Simulation summary

With r²SCAN+U+rVV10, we obtain for Ca1 Cu2 O3 in Pmmn an E_f of -1.62 eV per atom.